DFT results

| Formula | Symmetry | Case | Method | Result |
|---|---|---|---|---|
| Au2K4O | #139 | - | r2SCAN | mass per unit volume 4.20 g/cc; energy relative to competing phases 29 meV per atom |
| AuSbSn | #198 | without spin polarization | r2SCAN | mass per unit volume 9.70 g/cc; atomization energy per atom 3.18 eV per atom; total DOS at the Fermi energy 0.32 per eV per atom |
| CaS4Sb2 | #166 | - | optB86b-vdW | mass per unit volume 4.05 g/cc |
| CdCs3In8 | #119 | - | r2SCAN+rVV10 | mass per unit volume 5.76 g/cc; energy relative to competing phases 6 meV per atom; atomization energy per atom 2.33 eV per atom; total DOS at the Fermi energy 0.24 per eV per atom |
| ReZn6 | #225 | - | linear response in PBEsol | electron-phonon coupling strength 0.18 |
| LiCuAs | F-43m | - | anisotropic Eliashberg theory in PBEsol | anisotropic Eliashberg Tc 0.3 K |
| HfSeS | P3m1 | - | r2SCAN+D4 | mass per unit volume 6.61 g/cc; energy relative to competing phases 2 meV per atom |
| MgNi2H3 | I4/mmm | - | r2SCAN | mass per unit volume 5.18 g/cc; energy relative to competing phases 11 meV per atom; atomization energy per atom 3.19 eV per atom; total DOS at the Fermi energy 0.18 per eV per atom |